DFT results

- Y2PtGa2 (C2/m): r²SCAN heat of formation -1.01 eV atom⁻¹
- C10H11F3O2S (No. 4): r2SCAN+rVV10 heat of formation -0.45 eV atom⁻¹
- MoV2Te2Se4 (No. 156): r2SCAN+rVV10 heat of formation -0.64 eV atom⁻¹
- Hf3Fe4As4 (Pm): r²SCAN heat of formation -0.58 eV atom⁻¹
- Au6Pd5Fe (No. 71): r²SCAN heat of formation -0.09 eV atom⁻¹
- TaAlPtO6 (No. 102): r²SCAN heat of formation -2.32 eV atom⁻¹
- Al4AuCo3 (No. 123): r²SCAN heat of formation -0.46 eV atom⁻¹
- Ga3Pu5 (No. 140): r²SCAN heat of formation -0.38 eV atom⁻¹
- Mo2NbSe4S2 (No. 160): r2SCAN+rVV10 heat of formation -0.91 eV atom⁻¹
- CuFeTeO6 (P42nm): r2SCAN+U heat of formation -1.15 eV atom⁻¹
- Cs2Y2PaSe6 (C2/m): r2SCAN+rVV10 heat of formation -1.94 eV atom⁻¹
- Rh3PdSb2 (Pmc21): r²SCAN heat of formation -0.41 eV atom⁻¹
- Hf3ZrRh2 (P4/mmm): r²SCAN heat of formation -0.61 eV atom⁻¹
- C13H8AuN3S2 (No. 5): r2SCAN+rVV10 heat of formation 0.12 eV atom⁻¹
- RhLaAs (No. 187): r²SCAN heat of formation -1.26 eV atom⁻¹
- Pa2SrN4 (No. 63): r²SCAN heat of formation -1.70 eV atom⁻¹
- AgY2RbS4 (No. 63): r2SCAN+rVV10 heat of formation -1.86 eV atom⁻¹
- Al2Cu3Ca2 (No. 12): r²SCAN heat of formation -0.21 eV atom⁻¹
- ordered AgTe0.5S0.5 (No. 4): r²SCAN heat of formation -0.03 eV atom⁻¹
- Yb2S3 (R-3c): r²SCAN heat of formation -1.99 eV atom⁻¹
- rocksalt HoPo: r2SCAN+rVV10 heat of formation -1.08 eV atom⁻¹
- Zn6HfSc (No. 38): r²SCAN heat of formation -0.29 eV atom⁻¹
- Sc2La2Sb2P (No. 139): r2SCAN+rVV10 heat of formation -1.28 eV atom⁻¹
- ordered Hf0.5Zr0.5As (No. 186): r²SCAN heat of formation -1.25 eV atom⁻¹
- Ni5Ge (Cmme): r²SCAN heat of formation -0.12 eV atom⁻¹
- rhombohedral C60 polymer (C) (R-3m): r2SCAN+rVV10 heat of formation 0.44 eV atom⁻¹; vs expt.: C (diamond, Fd-3m): formation enthalpy = 0.4532 kcal/mol, or 0.01965 eV/atom (298 K, relative to graphite)
- PtV6Ge (No. 200): r²SCAN heat of formation -0.42 eV atom⁻¹
- Pd3Mg2Sc2 (No. 166): r²SCAN heat of formation -0.73 eV atom⁻¹
- In7Sr2Si (No. 115): r²SCAN heat of formation -0.31 eV atom⁻¹
- Ce2N2S (P-3m1): r²SCAN heat of formation -1.96 eV atom⁻¹
- PtCo5Mn6 (No. 71): r²SCAN heat of formation -0.21 eV atom⁻¹
- Ce2I3Cl3 (P-6): r2SCAN+U heat of formation -2.20 eV atom⁻¹